Calculated properties

sapphire (Al2O3), Fe_i center, charge -1, spin 1/2, about C1 symmetry, nucleus: Al with 6 O at 1.73 to 2.02 Å, 4.49 Å from the atom with the most spin; PBEsol on HSE06 geometries (remark: this charge is never the stable one; the isotropic part lacks core polarization); isotropic ²⁷Al hyperfine coupling a: -9.76 MHz; axial ²⁷Al hyperfine coupling b (A∥ = a + 2b): -0.14 MHz